Computed values

- bare monoclinic HfO2(-111), surface O atom (bonded to 2 Hf, and to Sn of the adsorbate; 0.1 Å above the adsorbate-free surface's top heavy atom) beside the adsorbed product of the step Sn(NMe2)4 → Sn(NMe2)3* + NMe2*, coverage 0.76 per nm²: PBEsol ΔSCF on r²SCAN+rVV10 geometries (remark: its lab check passed, but had no case like this; the product may have lower forms) O 1s core-level binding energy (CLBE, from the surface's pre-adsorption vacuum level, aligned to one measured peak) 535.71 eV, ΔBE(O 1s) vs. the substrate peak 0.06 eV